DFT results

Formula & Case & Functional & Remark & Harmonic frequency [cm-1] \\
\hline
a-SiO2 terminated by OH at an areal density of 4.1 nm⁻² & band of the bend of CH bonded to two C (the 6th highest in wavenumber of 6 such; one mode per cell) at the reacting site after the step O-H* + SiPh(OMe)3 → O-SiPh(OMe)2* + MeOH, computational cell 1.5 nm² in area & rev-vdW-DF2 & such values missed their lab check in r2SCAN+rVV10; one small patch, and a learned potential made the glass; the product may have lower forms & 843 \\